DFT results

According to r²SCAN, hexagonal BaCo$_{2}$Ga$_{9}$ in P6/mmm has an imaginary part of the interband dielectric function at 3 eV of 21 and an imaginary part of the interband dielectric function at 5 eV of 9.4.
According to r²SCAN, tetragonal YMgRh$_{4}$Al$_{2}$ in P4/mmm has a shear modulus μ of 74.3 GPa, a tensile modulus of 193 GPa, a Poisson's ratio of 0.30, a density ρ of 7.93 g/cm³, a hydrostatic bulk modulus of 160 GPa and a universal anisotropy of 0.10.
According to r²SCAN, trigonal CaZn$_{2}$P$_{2}$ in P$\bar{3}$m1 has a ΔE(VB1–VB2) of 0.00 eV.
At the r²SCAN level, Mo2IrB2 in Immm shows an electronic density of states at the Fermi level N(E$_{F}$) of 0.45 per eV per atom.
According to r²SCAN shifted to the HSE06 gap + SOC, triclinic C$_{8}$H$_{12}$BiCu$_{2}$I$_{5}$N$_{4}$ in P$\bar{1}$ has a theoretical offset of the absorption onset above the band gap of 0.04 eV, a direct absorption onset at α = 10 μm⁻¹ of 2.39 eV, an α at 589 nm (direct transitions only) of 0.00 per μm and a maximum theoretical PV efficiency for a 0.5-micrometer-thick absorber (direct absorption only) of 15.4 %.
According to r²SCAN, hexagonal GdHTe in P$\bar{6}$m2 has an energy above the convex hull of 0.0 meV per atom, an atomisation energy per atom of 4.21 eV per atom, a density ρ of 7.86 g/cm³ and a ΔH$_{f}$ (incl. SOC) of -1.328 eV per atom.
According to r²SCAN, tetragonal ErV$_{2}$Ga$_{4}$ in I4/mmm has a ΔH$_{f}$ of -0.52 eV per atom.
At the r²SCAN level, orthorhombic Y$_{3}$Ir in Pnma shows an unscreened Drude plasma frequency ħω_p of 1.77 eV, a minimum Drude plasma frequency over polarization directions of 1.68 eV, an energy of the lowest-lying plasmon of 12.85 eV, a LSPR quality factor −ε′/ε″ (λ = 633 nm) of 0.11, a solar absorptance of an opaque sample of 46 % and a visible light transmittance of a 10 nm film of 32 %.